| Formula | Space group | Case | Theory | Magnetization M [μB per atom] |
|---|---|---|---|---|
| VCrIr2B2 | P-62m | - | DFT (PBE) | 0.00 |
| TlV3O2F6 | P2_1/c, No. 14 | - | r2SCAN meta-GGA | 0.50 |
| NiAl | P-6m2 | on the lattice of AgAl | r2SCAN meta-GGA | 0.00 |
| Mn2NiGaN | P4/mmm, No. 123 | - | DFT (PBEsol) | 0.63 |